DFT results

P substituting for N (site 2 of 5) in Hf4Ti3C2N5 (space group R3m) (20% P) was studied in r2SCAN meta-GGA, where its density of states within about 0.4 eV of the Fermi level equals 0.319 states/eV per atom.
Within GGA-PBEsol, SnGe<sub>4</sub>S<sub>4</sub>Te (space group R3m) (remark: doubtful: the gap is so narrow that the bands may be inverted) is found to have a hole mass (harmonic mean over directions) of 0.257 m_e.
KNa<sub>2</sub>YCl<sub>6</sub> (space group R3) was studied in r2SCAN meta-GGA, where its computed band gap equals 5.9 eV.
The (110) surface of BeO (space group F-43m) (5.4 Å film) was studied in rMGGAC, where its ionization energy equals 7.7 eV.